| formula | symmetry | system | theory | result |
|---|---|---|---|---|
| Pb2Hg3S4Se | R3m | on the lattice of Pb2Cd3S4Se | r²SCAN | mean distance to the closest neighbouring atom 2.641 Å; mean distance between the mercury site and the 4 closest atoms 2.589 Å |
| monoclinic C₂H₆Ca | P2₁/c | - | r2SCAN+D3(BJ) | calculated smallest valence-to-conduction band gap at the same k-point 3.665 eV |